We ran HISS on a Ga dangling bond with three N back-bonds where Zn replaces the Ga, near the SiO2/Al0.25Ga0.75N interface on the polar faces (cation-polar (0001) Al0.25Ga0.75N/SiO2 interface #1, site 0.6 Å into Al0.25Ga0.75N) (remark: one site in one model; shallow levels aren't counted) and found that its stable charge state q for E_F anywhere in the Al0.25Ga0.75N band gap is 0.00 e.